TiCo₂NiSi₂ (Pmn2₁, no. 31), neutral Ni antisite on the Ti site (Ni_Ti), calculated in a cell of 24 atoms by TM → density of states within about 0.4 eV of the Fermi level 0.701 states/eV per atom
Ti₂Ni (Fd3̄m, no. 227), Hf substitutional on Ti (Hf_Ti) (6-fold site), 1 of 16 replaced by DFT-PBEsol → density of states within about 0.4 eV of the Fermi level 1.401 states/eV per atom
Hf₃ZrRh₂ (P4/mmm, no. 123), neutral vacant Hf site (Va_Hf) (13-fold site), calculated in a cell of 24 atoms by DFT-PBEsol → density of states within about 0.4 eV of the Fermi level 0.854 states/eV per atom
Be2HgZnTe4 (P3m1) by vdW-DF3-opt1 → hole mass (harmonic mean over directions) 0.232 m_e
Ti4Cu3Al (P4mm), Hf substituting for Ti (site 2 of 4), 1 in 16 by r2SCAN+SOC → density of states within about 0.4 eV of the Fermi level 0.508 states/eV per atom
Ta₃WC₃ (R3m, no. 160) by DFT-PBEsol → density of states within about 0.2 eV of the Fermi level 0.451 states/eV per atom, shear modulus (Hill average) 160.5 GPa, Young's modulus (Hill average) 411.6 GPa, elastic constant C11 541.8 GPa, elastic constant C12 189.8 GPa, elastic constant C13 210.7 GPa
Li₂H₆PtO₆ (P3̄, no. 147), Pb substitutional on Li (Pb_Li), 1 of 6 replaced by TM → net spin moment of the cell 0.996 μB, largest spin moment on one atom 0.182 μB
Sb2H8IBr (P4mm) by RPA@r2SCAN → formation energy 0.12 eV/atom